## SnSi$_{2}$ in Imm2
PBE results
ΔE$_{f}$: 0.15 eV/atom

## LiWO$_{3}$ in Pm$\bar{3}$m
PBE results
ΔE$_{f}$: -2.08 eV/atom

## CaSnO$_{2}$S in P4/mmm
MACE-MPA-0 (machine-learned potential) results
ΔE$_{f}$: -1.63 eV/atom

## In$_{3}$Ga$_{2}$P$_{3}$As$_{2}$ in Imm2
PBE results
ΔE$_{f}$: -0.29 eV/atom

## HfTa$_{3}$O$_{8}$ in Cmmm
LDA results
remark: doubtful: it includes the strain energy of another functional's geometry
ΔE$_{f}$: -3.14 eV/atom

## K2CuF4 in C2/m
r2SCAN results
remark: doubtful: it includes the strain energy of another functional's geometry
ΔE$_{f}$: -2.48 eV/atom

## CrSe$_{2}$ in Pa$\bar{3}$
rev-vdW-DF2 results
ΔE$_{f}$: -0.38 eV/atom

## Ba$_{2}$PbSnO$_{6}$ in P4/mmm
PBE results
remark: doubtful: it includes the strain energy of another functional's geometry
ΔE$_{f}$: -1.95 eV/atom

## In$_{2}$GaAlAs$_{4}$ in Cm
PBEsol results
remark: doubtful: it includes the strain energy of another functional's geometry
ΔE$_{f}$: -0.28 eV/atom

## NbSSe in P3m1
LDA results
remark: doubtful: it includes the strain energy of another functional's geometry
ΔE$_{f}$: -1.02 eV/atom

## ScTiGa$_{2}$ in Pmm2
PBEsol results
ΔE$_{f}$: -0.32 eV/atom

## HfPtS$_{4}$ in C2/m
r2SCAN results
remark: doubtful: it includes the strain energy of another functional's geometry
ΔE$_{f}$: -1.06 eV/atom